DFT results

compound	space group	theory	wavenumber of the lowest-lying optical phonon at the Brillouin zone centre (negative if imaginary) [cm⁻¹]
Au1 In2 Sn2	Fmm2	PBEsol	30.21
Se4 Sn1 Ti1	Imma	PET-OMat-S (machine-learned potential)	-92.01
Pd2GeSi	P21	PBEsol	61.48
Al1 As3 In4 P2	C2	PET-OMAD-S (machine-learned potential)	61.60